Computed values

KSrPO4 (Pnma), (001) surface, ending in Sr over 2 O, from the bulk band edges by r²SCAN → electron affinity -1.2 eV
V2Zn2BaO8 (No. 147), (10-10) surface plane, top layer a half layer of Ba, then O, from the bulk band edges by r²SCAN → electron affinity 2.7 eV
MoZrScO6 (No. 102), (110) surface plane, top layer O, then 2 O, from the bulk band edges by r2SCAN+U → electron affinity 4.7 eV
calcium magnesium silicide (No. 62), (101) surface plane, top layer CaSi, then Ca, from the bulk band edges by HSE → electron affinity 2.6 eV
CdCu2GeSe3S (No. 8), (110) surface plane, top layer a half layer of Cd, then Se, from the bulk band edges by r²SCAN → electron affinity 4.5 eV
RbSb2PO12S2 (No. 2), (010) surface plane, top layer a half layer of O, then a half layer of O and OS, from the bulk band edges by r²SCAN → electron affinity 3.1 eV
AgLaSrTe3 (No. 63), (010) surface plane, top layer Sr, then 2 Te, from the bulk band edges by r2SCAN+rVV10 → electron affinity 2.5 eV
FeSi-type osmium monosilicide (No. 198), (111) surface plane, top layer Os, then 3 Si, from the bulk band edges by r²SCAN → electron affinity 4.2 eV
Sc4Ba3O9 (No. 148), (0001) surface plane, top layer Sc, then 3 O, from the bulk band edges by r²SCAN → electron affinity -1.7 eV
InSbP4O14 (No. 33), (001) surface plane, top layer O, then O and O, from the bulk band edges by r²SCAN → electron affinity 6.2 eV
monoclinic lutetium nickelate, (010) surface plane, top layer 2 O, then Lu, from the bulk band edges by HSE → electron affinity 5.3 eV
Ba8Hf3Sb4O24 (I4/mmm), (112) surface, ending in half a plane of Sb over Ba4O12, from the bulk band edges by r²SCAN → electron affinity 1.1 eV
Mg2Ca2As3 (No. 12), (100) surface plane, top layer Ca, then As, from the bulk band edges by r²SCAN → electron affinity 1.6 eV
Cd4MgTe5 (No. 119), (001) surface plane, top layer a half layer of Cd, then Te, Cd, Te and Mg, from the bulk band edges by HSE → electron affinity 3.7 eV
C32H28CaO14PbS4 (No. 12), (010) surface plane, top layer 2 H, then C2S, from the bulk band edges by r2SCAN+rVV10 → electron affinity 2.6 eV
CrTbTeO6 (No. 163), (0001) surface plane, top layer a half layer of Tb, then 3 O, from the bulk band edges by r2SCAN+U (remark: 4f levels left out) → electron affinity 3.8 eV